First-principles data

Crystal & Space group & Method & Computed band gap [eV] \\
\hline
Cs$_2$AgI & P4/mmm & hybrid DFT (HSE06) & 1.10 \\
Ti2NbCoIr2Al6 & Amm2 & HISS & 0.00 \\